DFT results

Formula & Symmetry & Case & Method & Result \\
\hline
ZrAuZn2 & F-43m & - & LDA & formation energy from the elements -0.40 eV per atom \\
famatinite Cu3SbS4 & I-42m & +2.4% biaxial strain in the (100) plane, other dimensions held & r2SCAN & lowest q = 0 optical phonon frequency ν$_{opt}$ (minus sign if imaginary) 75.38 cm^-1 \\